compound & case & theory & remark & result \\
\hline
monoclinic ZrO$_{2}$ & substitutional Pd impurity at the Zr site, net magnetization 0 μB (q = 0), 1 μB (q = -1) & DD-r²SCAN & such values missed their lab check & reorganisation energy λ for q = 0, starting at the q = -1 equilibrium geometry 1.21 eV; dimensionless Huang–Rhys coupling constant S for the defect relaxing in charge state 0 from its charge -1 geometry 22; energy of the effective phonon mode at charge 0, 1D configuration coordinate for the 0/-1 transition 49 meV; reorganisation energy λ for q = -1, starting at the q = 0 equilibrium geometry 1.28 eV; dimensionless Huang–Rhys coupling constant S for the defect relaxing in charge state -1 from its charge 0 geometry 26; energy of the effective phonon mode at charge -1, 1D configuration coordinate for the 0/-1 transition 45 meV \\
CoSi$_{2}$(111)/bilayer graphene coincidence interface with Si-terminated CoSi$_{2}$, C on a Si site & 1 solute per 1.10 nm², 3:7 surface-cell coincidence, twist 10.9°, graphene strain 0.1% and 0.1% & RPBE+D4 & the same calculation in r2SCAN missed its lab check; an idealized interface, with no sites tried inside the graphene & Rice-Wang change in cleavage work per impurity atom (negative when embrittling), impurity left on the CoSi$_{2}$ side of the cleaved interface -0.01 eV \\